Calculated properties

* AlB4N5 (space group R3m): DFT-PBEsol lattice constant a 2.665 Å, lattice constant c 32.89 Å, density 3.453 g/cm³, mean distance to the nearest neighbour 1.569 Å, shortest distance from N to its first shell of neighbours 1.525 Å, longest distance from N to its first shell of neighbours 1.627 Å
* rhombohedral SrFe2B2O7 (space group #155): PBE+U lattice constant a 5.074 Å, lattice constant c 25.27 Å